{"formula": "a-SiO₂ surface at a coverage of 4.1 OH/nm²", "case": "band of the O-H stretch of hydrogen-bonded OH bonded to Si (one mode per cell) at the reacting site after the step O-H* + O-Si(nPr)Cl2* → (O)2Si(nPr)Cl* + HCl (earlier: Si(nPr)Cl3 binds at O-H and loses Cl as HCl), 1.5 nm² cell", "xc": "DFT (PBEsol)", "remark": "not checked against measurements; one small patch, and a learned potential made the glass; the product may have lower forms; rough, from few k-points", "I_IR per cell (in-plane, x + y) [km/mol]": 1300}